Computed values

| formula | case | theory | remark | result |
|---|---|---|---|---|
| In diffusion in bulk hcp Ru | - | RPBE | the same calculation in r2SCAN missed its lab check | activation enthalpy of diffusion, including any defect formation enthalpy 4.43 eV |
| O diffusion along the Σ19 (116)[1-10] symmetric tilt grain boundary in bcc W | - | DFT (r2SCAN) | this method missed its lab check | total activation energy for diffusion along [1-10] 1.12 eV; total activation energy for diffusion along [33-1] 3.54 eV; activation energy difference relative to bulk diffusion, along the easiest direction 0.95 eV; activation enthalpy of s·δ·Dgb relative to volume diffusion, lowest-energy direction -2.66 eV |
| O GB diffusion in fcc Ir (along the Σ3(111)[1-10] STGB) | - | DFT (r2SCAN) | this method missed its lab check | total activation energy for diffusion along [1-10] 2.77 eV; total activation energy for diffusion along [11-2] 2.77 eV; activation energy difference relative to bulk diffusion, along the easiest direction -0.10 eV; activation enthalpy of s·δ·Dgb relative to volume diffusion, lowest-energy direction -0.28 eV |
| W grain-boundary diffusion in fcc Rh along the Σ5 (210)[001] symmetric tilt boundary | - | DFT (r2SCAN) | this method missed its lab check | total activation energy for diffusion along [001] 2.21 eV; total activation energy for diffusion along [1-20] 2.65 eV; activation energy difference relative to bulk diffusion, along the easiest direction -1.96 eV; activation enthalpy of s·δ·Dgb relative to volume diffusion, lowest-energy direction -2.02 eV |
| Cl diffusion along the coincidence interface of Mo(001) with TiN(001) | matched at 8:9 surface cells, rotated by 45°, TiN strained by -0.7% and -0.7% | DFT (PBEsol) | the same calculation in r2SCAN missed its lab check; an idealized interface | total activation energy for diffusion along [010] 2.50 eV; total activation energy for diffusion along [-100] 2.50 eV; activation energy difference relative to bulk diffusion, along the easiest direction -0.66 eV; activation enthalpy of s·δ·Dgb relative to volume diffusion, lowest-energy direction -3.45 eV |
| C diffusion along the Σ9 (111)/(-1-15)[1-10] asymmetric tilt grain boundary in fcc Cu | - | DFT (PBEsol) | the same calculation in r2SCAN missed its lab check; metastable, as the host can rebuild around the defect | total activation energy for diffusion along [1-10] 0.44 eV; total activation energy for diffusion along [11-2] 1.77 eV; activation energy difference relative to bulk diffusion, along the easiest direction -0.76 eV; activation enthalpy of s·δ·Dgb relative to volume diffusion, lowest-energy direction -1.46 eV |
| S transport along the Σ9 (114)[1-10] symmetric tilt GB in bcc Mo | - | DFT (PBEsol) | the same calculation in r2SCAN missed its lab check; may depend on the cell's width | total activation energy for diffusion along [22-1] 3.06 eV; activation energy difference relative to bulk diffusion, along the easiest direction -1.83 eV; activation enthalpy of s·δ·Dgb relative to volume diffusion, lowest-energy direction -4.38 eV |
| gallium interfacial diffusion at the coincidence-lattice interface of Cu(111) against N-terminated WC-type TaN(0001) | 4:3 coincidence cell, rotation angle 30°, TaN strained by -0.6% and -0.6% | RPBE | the same calculation in r2SCAN missed its lab check; an idealized interface | total activation energy for diffusion along [-101] 0.68 eV; total activation energy for diffusion along [1-21] 0.68 eV; activation energy difference relative to bulk diffusion, along the easiest direction -0.93 eV; activation enthalpy of s·δ·Dgb relative to volume diffusion, lowest-energy direction -1.00 eV |
| Zn diffusion along the coincidence interface of Cu(111) with C-terminated 3C-SiC(-1-1-1) | 13:9 coincidence cell, rotation angle 13.9°, SiC strained by -1.4% and -1.4% | RPBE | the same calculation in r2SCAN missed its lab check; an idealized interface | total activation energy for diffusion along [-101] 0.80 eV; total activation energy for diffusion along [1-21] 0.80 eV; activation energy difference relative to bulk diffusion, along the easiest direction -0.84 eV; activation enthalpy of s·δ·Dgb relative to volume diffusion, lowest-energy direction -0.91 eV |
| Si self-diffusion along the Σ11 (113)[1-10] symmetric tilt grain boundary in diamond-cubic Si | charge 0 | DFT (r2SCAN) | not checked against measurements | total activation energy for diffusion along [1-10] 2.90 eV; total activation energy for diffusion along [33-2] 2.96 eV |
| S diffusion along the coincidence interface of Rh(111) with Al-terminated α-Al2O3(0001) | 3:1 coincidence cell, rotation angle 30°, Al2O3 strained by -2.2% and -2.2% | DFT (r2SCAN) | this method missed its lab check; an idealized interface; the cell's two interfaces act on each other across the thin layer | total activation energy for diffusion along [-101] 1.59 eV; total activation energy for diffusion along [1-21] 1.59 eV; activation energy difference relative to bulk diffusion, along the easiest direction -0.58 eV; activation enthalpy of s·δ·Dgb relative to volume diffusion, lowest-energy direction -1.73 eV |